Computed values

t-HfO₂ (110) slab in vacuum (P42/nmc, 6 cation layers), indexed using lattice constants 3.6 × 3.6 × 5.2 Å, uncoated, symmetry-restricted variable-cell relaxation in plane, as-cut area basis / HSE06 on r2SCAN+rVV10 geometries (remark: not checked against measurements; keeps its phase only while its symmetry is held; the k-mesh can miss a band edge) / ionisation energy I (mean of top and bottom faces): 8.47 eV / E_vac − E_CBM averaged over both faces: 3.24 eV / calculated electronic band gap (counting any surface states): 5.23 eV